Computed values

At the RPBE//rev-vdW-DF2 level, the reaction of adsorbed MoOF<sub>4</sub> with adsorbed Al to give adsorbed MoOF<sub>3</sub> and adsorbed AlF on Mo(110) pre-covered with 14.3 Al atoms per nm² (lateral cell area: 1.12 nm²) (remark: an adsorbed state may be short-lived; it may split as it lands; the saddle has no imaginary mode on a rigid slab) shows an activation energy relative to the separately adsorbed reactants of 0.61 eV. According to rev-vdW-DF2, the reaction Rh(MeCp)(chd)* + O* → Rh(cyclo[CH2CHCHCHCHCH])(MeCp)* + OH* on Rh(111) precovered with 7.6 O per nm² (1.57 nm² cell, chd: 1,3-cyclohexadiene) (remark: this method missed its lab check on clean surfaces' barriers; includes a transfer of charge that depends on the cell, and is probably overstated; the layer has a lower arrangement that the search missed; the layer rearranges into a higher form than its reference, and a lower one may exist; the search may have missed a lower arrangement of the layer) has an activation energy relative to the separately adsorbed reactants of 0.57 eV.